When Ag2Ga2SSe3 (space group P1) (P1 order with 50% unlike pairs) is calculated with PBEsol, the energy of formation is -0.32 eV/atom.
We ran MACE-MPA-0 (machine-learned potential) on CrMo₃C₂N₂ (space group P3m1, #156) and found that its energy of formation is -0.20 eV/atom.
When Ni₂HfGe₂ (space group I4/mmm, #139) is calculated with PBEsol, the energy of formation is -0.54 eV/atom.
We ran SCAN+rVV10 on Y₃ZnN (space group P4/mmm, #123) and found that its energy of formation is -0.90 eV/atom.
When Ba₃ZnS₄ (space group R3̄c, #167) is calculated with r2SCAN, the energy of formation is -2.05 eV/atom.
We ran WC on TaVO₅ (space group Pmc2₁, #26) (remark: doubtful: it includes the strain energy of another functional's geometry) and found that its energy of formation is -2.48 eV/atom.
When MgGeAl₂In₂O₈ (space group Cm, #8) is calculated with MACE-MPA-0 (machine-learned potential), the energy of formation is -2.15 eV/atom.
We ran r2SCAN on a 2D sheet of bismuth oxyfluoride (BiOF) and found that its energy of formation is -1.91 eV/atom.
We ran PBEsol on Ba₂SnTiO₆ (space group P4/mmm, #123) (started as Pmm2) and found that its energy of formation is -2.76 eV/atom.
When Mo2Ni (space group I4/mcm) is calculated with PBEsol, the energy of formation is 0.06 eV/atom.
When Ag₂CdGeSe₂Te₂ (space group Fmm2, #42) is calculated with PBEsol, the energy of formation is -0.16 eV/atom.
We ran PBEsol on SmMn₂Sn₂ (space group I4/mmm, #139) and found that its energy of formation is -0.16 eV/atom.
When Co₃RuPtNi₃ (space group Fmmm, #69) is calculated with PBEsol, the energy of formation is 0.06 eV/atom.
When MgPd2Ag (space group P4/mmm) is calculated with RPA@r2SCAN, the energy of formation is -0.47 eV/atom.
When Zn₂GaAl (space group Pmma, #51) is calculated with r2SCAN, the energy of formation is 0.06 eV/atom.
When Y₃ScGa₄ (space group Im3̄m, #229) is calculated with PET-OMAD-S (machine-learned potential), the energy of formation is -0.63 eV/atom.
When V₂Re₇ (space group P3̄m1, #164) is calculated with MACE-MPA-0 (machine-learned potential), the energy of formation is -0.03 eV/atom.
We ran HSE06 on Zn₂SeS (space group P4̄m2, #115) and found that its energy of formation is -0.91 eV/atom.
When C₅H₈BrIN₂OSe (space group P1̄, #2) is calculated with r2SCAN+D3(BJ), the energy of formation is -0.31 eV/atom.
When Ta₇Fe (space group I4/mmm, #139) is calculated with RPA@r2SCAN, the energy of formation is 0.01 eV/atom.
We ran r2SCAN on K₈NaLi₃P₄ (space group Imm2, #44) and found that its energy of formation is -0.44 eV/atom.
When Ti₁₀Zn₈GaGe (space group I4/mmm, #139) is calculated with HSE06, the energy of formation is -0.22 eV/atom.
We ran SevenNet-0 (machine-learned potential) on SrMg₂As₂O₈ (space group R3̄, #148) and found that its energy of formation is -2.13 eV/atom.
We ran r2SCAN+rVV10 on LaBiAl2O6 (space group P4/mmm) (remark: doubtful: it includes the strain energy of another functional's geometry) and found that its energy of formation is -3.06 eV/atom.
When CdIrNiGa (space group F4̄3m, #216) is calculated with HSE06, the energy of formation is -0.15 eV/atom.
We ran SevenNet-l3i5 (machine-learned potential) on Cd₆Zn (space group R3̄, #148) and found that its energy of formation is 0.02 eV/atom.
We ran PBEsol on ZnZr₃C₂ (space group P6₃/mmc, #194) and found that its energy of formation is -0.72 eV/atom.
We ran LAK on HgCd₃S₃Te (space group R3m, #160) (remark: doubtful: it includes the strain energy of another functional's geometry) and found that its energy of formation is -0.64 eV/atom.
When ZrV₂NiSi₂ (space group R3̄m, #166) is calculated with PBEsol, the energy of formation is -0.11 eV/atom.
When Cd₅SeTe₄ (space group I4̄m2, #119) is calculated with r2SCAN, the energy of formation is -0.60 eV/atom.
We ran PET-OMat-S (machine-learned potential) on Ca2ZnSi (space group Fm-3m) and found that its energy of formation is -0.34 eV/atom.
We ran PET-OMat-S (machine-learned potential) on Ta₃TiMn₈In₄ (space group Pm3̄m, #221) and found that its energy of formation is 0.03 eV/atom.